First-principles data

Task: estimate the DFT-PBE result for the (100) surface of TiNbO4 (P-421m) (7.0 Å film) (remark: doubtful).
Answer: DOS near EF (about ±0.2 eV) 0.253 states/eV per atom

Q: What does DFT-PBE give for Co1 Ru1 (P3̄m1, trigonal)?
A: The DOS near EF (about ±0.2 eV) is 1.078 states/eV per atom, the mean Fermi speed is 3.607 10⁵ m/s, the DOS spin polarization near EF is -12.20 % and the largest local magnetic moment (spin contribution) is 1.513 Bohr magnetons.

Task: estimate the DFT-PBE result for the (110) surface of WGeSi (I4mm) (6.9 Å film).
Answer: DOS near EF (about ±0.2 eV) 0.641 states/eV per atom

Q: What does r2SCAN+rVV10 give for C2 Si1 W1 (P3m1, trigonal)?
A: The DOS near EF (about ±0.2 eV) is 0.361 states/eV per atom.

Q: What does vdW-DF-C09 give for the (100) surface of MnP-type NiSi (Pnma) (5.2 Å film)?
A: The DOS near EF (about ±0.2 eV) is 0.709 states/eV per atom.

Q: What does DFT (r2SCAN) give for the (010) face of Bi1 Mg2 (Amm2, orthorhombic) (7.1 Å thick film)?
A: The DOS near EF (about ±0.2 eV) is 0.420 states/eV per atom.

Q: What does DFT (LDA) give for the (112̄0) face of AlB2-type CrB₂ (5.9 Å thick film)?
A: The DOS near EF (about ±0.2 eV) is 0.424 states/eV per atom, the DOS spin polarization near EF is -6.81 % and the largest local magnetic moment (spin contribution) is 0.700 Bohr magnetons.

Task: estimate the AM05 result for Hf1 N3 Ti2 (I4/mmm, tetragonal).
Answer: DOS near EF (about ±0.2 eV) 0.354 states/eV per atom

Q: What does DFT-PBEsol give for the (112̄0) face of Mo1 N2 Ru1 (P6₃/mmc, hexagonal) (7.1 Å thick film)?
A: The DOS near EF (about ±0.2 eV) is 0.579 states/eV per atom.

Task: estimate the DFT-PBE result for the (110) surface of Li2PtGa (F-43m) (4.2 Å film).
Answer: DOS near EF (about ±0.2 eV) 0.332 states/eV per atom

As measured, Fe0.6Ni0.4 (alloy, Fm-3m) has an ordered moment of 2.44 μB (polycrystal, for Fe, 298 K, disordered, neutron scattering).
Task: estimate the vdW-DF-cx result for Fe3 Ni2 (Immm, orthorhombic).
Answer: DOS near EF (about ±0.2 eV) 0.867 states/eV per atom, DOS spin polarization near EF -52.82 % and largest local magnetic moment (spin contribution) 2.600 Bohr magnetons

Task: estimate the DFT-PBEsol result for the (111) surface of L12 Pd3Fe (Pm-3m) (6.6 Å film).
Answer: DOS near EF (about ±0.2 eV) 0.943 states/eV per atom, DOS spin polarization near EF -48.09 % and largest local magnetic moment (spin contribution) 3.275 Bohr magnetons

Task: estimate the DFT-PBE result for the (001) face of B12 Y1 (Fm3̄m, cubic) (11.2 Å thick film).
Answer: DOS near EF (about ±0.2 eV) 0.173 states/eV per atom

Task: estimate the vdW-DF-cx result for the (11-20) surface of AgCrSeTe (R3m) (8.6 Å film).
Answer: DOS near EF (about ±0.2 eV) 0.445 states/eV per atom, DOS spin polarization near EF 99.46 % and largest local magnetic moment (spin contribution) 3.160 Bohr magnetons

Q: What does DFT (LDA) give for the (100) face of In1 Ni1 Pd1 Sb1 (Pmn2₁, orthorhombic) (7.3 Å thick film)?
A: The DOS near EF (about ±0.2 eV) is 0.442 states/eV per atom.

Task: estimate the DFT-PBE result for Al4 Ta1 Ti1 (Amm2, orthorhombic).
Answer: DOS near EF (about ±0.2 eV) 0.417 states/eV per atom

Q: What does DFT (LDA) give for a sheet of VSn2SSe5 (Cm) (1 layer)?
A: The DOS near EF (about ±0.2 eV) is 0.303 states/eV per atom.

Q: What does DFT-PBEsol give for the (100) face of Co2 Ni1 Si6 (Immm, orthorhombic) (5.7 Å thick film)?
A: The DOS near EF (about ±0.2 eV) is 0.472 states/eV per atom.

Task: estimate the DFT-PBEsol result for the (010) face of Nb1 W1 (Cmmm, orthorhombic) (13.5 Å thick film).
Answer: DOS near EF (about ±0.2 eV) 0.776 states/eV per atom

Q: What does RPBE give for the (010) face of Ge1 Si1 Ti1 (Fdd2, orthorhombic) (8.6 Å thick film)?
A: The DOS near EF (about ±0.2 eV) is 0.890 states/eV per atom.

Task: estimate the DFT-PBEsol result for the (101̄0) face of N1 Ta1 (P6₃/mmc, hexagonal) (5.0 Å thick film).
Answer: DOS near EF (about ±0.2 eV) 0.530 states/eV per atom

Q: What does DFT (LDA) give for the (001) face of Au (10.2 Å thick film)?
A: The DOS near EF (about ±0.2 eV) is 0.269 states/eV per atom.

Q: What does DFT (r2SCAN) give for a thin (111)-oriented layer of Nb (~8 Å thick, outermost Nb replaced by Ta)?
A: The DOS near EF (about ±0.2 eV) is 1.218 states/eV per atom.

Q: What does DFT-PBE give for the (11-20) surface of WC-type NbN (P-6m2) (8.8 Å film)?
A: The DOS near EF (about ±0.2 eV) is 0.557 states/eV per atom.

Task: estimate the PBE+D3(BJ) result for a freestanding sheet of Mo1 Pd1 S6 Ti1 (Cm, monoclinic) (thickness of 2 layers).
Answer: DOS near EF (about ±0.2 eV) 0.230 states/eV per atom

Q: What does DFT-PBEsol give for the (001) face of N3 Nb1 Ti2 (I4/mmm, tetragonal) (19.2 Å thick film)?
A: The DOS near EF (about ±0.2 eV) is 0.426 states/eV per atom.

Q: What does DFT-PBEsol give for a thin (110)-oriented layer of Co2 Mn1 Si1 (~8 Å thick)?
A: The DOS near EF (about ±0.2 eV) is 0.704 states/eV per atom, the DOS spin polarization near EF is 18.01 % and the largest local magnetic moment (spin contribution) is 3.247 Bohr magnetons.

Task: estimate the vdW-DF-C09 result for the (111) face of L12 Ni₃Fe (4.0 Å thick film).
Answer: DOS near EF (about ±0.2 eV) 1.151 states/eV per atom and largest local magnetic moment (spin contribution) 2.788 Bohr magnetons

Q: What does DFT-PBE give for the (010) face of C1 Si2 (C222₁, orthorhombic) (3.7 Å thick film)?
A: The DOS near EF (about ±0.2 eV) is 0.420 states/eV per atom.

Q: What does RPBE give for the (001) face of Co1 Cu2 (I4/mmm, tetragonal) (22.5 Å thick film)?
A: The DOS near EF (about ±0.2 eV) is 0.847 states/eV per atom, the DOS spin polarization near EF is -61.84 % and the largest local magnetic moment (spin contribution) is 1.684 Bohr magnetons.

Q: What does WC give for the (112̄0) face of Au1 Pd2 Sn2 (P3m1, trigonal) (4.4 Å thick film) (remark: doubtful)?
A: The DOS near EF (about ±0.2 eV) is 0.509 states/eV per atom.

Q: What does PBE+D3 give for a freestanding sheet of Cu1 O2 Sn1 (P4mm, tetragonal) (thickness of 3 layers) (remark: doubtful)?
A: The DOS near EF (about ±0.2 eV) is 0.370 states/eV per atom.